Task: estimate the r2SCAN+U result for Ho2CrO5 (space group Pnma) (remark: 4f moments left out).
Answer: maximum atomic magnetic moment μ_max 1.57 Bohr magnetons, magnetization 0.00 T and magnetic energy difference ΔE = E_other − E_FM (lowest-energy other order) -1.1 meV per magnetic atom

Q: What does r2SCAN meta-GGA give for Cr4ZnGaC2 (space group P6_3/mmc)?
A: The maximum atomic magnetic moment μ_max is 2.03 Bohr magnetons, the magnetization is 0.07 T, the Fermi-level spin polarization magnitude is 5 % and the magnetic energy difference ΔE = E_other − E_FM (lowest-energy other order) is -97 meV per magnetic atom.

Q: What does r2SCAN meta-GGA give for Cr2ReC (space group R-3m)?
A: The maximum atomic magnetic moment μ_max is 0.77 Bohr magnetons, the magnetization is 0.00 T, the Fermi-level spin polarization magnitude is 0.00 % and the magnetic energy difference ΔE = E_other − E_FM (lowest-energy other order) is -14 meV per magnetic atom.

Q: What does r2SCAN meta-GGA give for Cu2VO5 (space group C2/m)?
A: The maximum atomic magnetic moment μ_max is 0.80 Bohr magnetons, the magnetization is 0.00 T and the magnetic energy difference ΔE = E_other − E_FM (lowest-energy other order) is -20 meV per magnetic atom.

Task: estimate the r2SCAN meta-GGA result for CuHf2O5 (space group P1).
Answer: maximum atomic magnetic moment μ_max 0.58 Bohr magnetons, magnetization 0.00 T and magnetic energy difference ΔE = E_other − E_FM (lowest-energy other order) -59 meV per magnetic atom

Task: estimate the r2SCAN+rVV10 result for Ba3Mn2As2Te2 (space group R-3m).
Answer: maximum atomic magnetic moment μ_max 4.16 Bohr magnetons, magnetization 0.00 T and magnetic energy difference ΔE = E_other − E_FM (lowest-energy other order) -212 meV per magnetic atom

Q: What does r2SCAN+U give for CaNiScO4 (space group P-1) (remark: the magnetic order is undecided)?
A: The maximum atomic magnetic moment μ_max is 1.06 Bohr magnetons, the magnetization is 0.15 T, the Fermi-level spin polarization magnitude is 100 % and the magnetic energy difference ΔE = E_other − E_FM (lowest-energy other order) is 0.0 meV per magnetic atom.

Q: What does r2SCAN meta-GGA give for Ti3NbGe2 (space group Pmc2_1)?
A: The maximum atomic magnetic moment μ_max is 0.67 Bohr magnetons, the magnetization is 0.21 T, the Fermi-level spin polarization magnitude is 5 % and the magnetic energy difference ΔE = E_other − E_FM (lowest-energy other order) is 8 meV per magnetic atom.

Q: What does r2SCAN+rVV10 give for BeNiHfS4 (space group P3m1)?
A: The maximum atomic magnetic moment μ_max is 1.24 Bohr magnetons, the magnetization is 0.01 T and the Fermi-level spin polarization magnitude is 15 %.

Task: estimate the r2SCAN meta-GGA result for Sr3Cu2O4 (space group Cmcm).
Answer: maximum atomic magnetic moment μ_max 0.47 Bohr magnetons and magnetic energy difference ΔE = E_other − E_FM (lowest-energy other order) -74 meV per magnetic atom

Q: What does r2SCAN meta-GGA give for WCo (space group P4/mmm)?
A: The maximum atomic magnetic moment μ_max is 1.42 Bohr magnetons, the magnetization is 0.00 T and the Fermi-level spin polarization magnitude is 0.00 %.

Task: estimate the r2SCAN meta-GGA result for Ti2Co2NiCuIn2 (space group P-4m2).
Answer: maximum atomic magnetic moment μ_max 1.52 Bohr magnetons, magnetization 0.28 T, Fermi-level spin polarization magnitude 17 % and magnetic energy difference ΔE = E_other − E_FM (lowest-energy other order) 8 meV per magnetic atom

Q: What does r2SCAN meta-GGA give for MnGa3As4 (space group P-43m)?
A: The maximum atomic magnetic moment μ_max is 3.86 Bohr magnetons, the magnetization is 0.25 T, the Fermi-level spin polarization magnitude is 100 % and the magnetic energy difference ΔE = E_other − E_FM (lowest-energy other order) is 7 meV per magnetic atom.

Q: What does r2SCAN meta-GGA give for MnP2 (space group Pnnm)?
A: The maximum atomic magnetic moment μ_max is 1.68 Bohr magnetons, the magnetization is 0.00 T, the Fermi-level spin polarization magnitude is 0.00 % and the magnetic energy difference ΔE = E_other − E_FM (lowest-energy other order) is -48 meV per magnetic atom.

Task: estimate the r2SCAN+U result for LaV3O6 (space group C222_1).
Answer: maximum atomic magnetic moment μ_max 1.49 Bohr magnetons, magnetization 0.00 T and magnetic energy difference ΔE = E_other − E_FM (lowest-energy other order) -66 meV per magnetic atom

Q: What does r2SCAN+rVV10 give for AgCu2AsO4 (space group P-1)?
A: The maximum atomic magnetic moment μ_max is 0.68 Bohr magnetons, the magnetization is 0.01 T, the Fermi-level spin polarization magnitude is 24 % and the magnetic energy difference ΔE = E_other − E_FM (lowest-energy other order) is -13 meV per magnetic atom.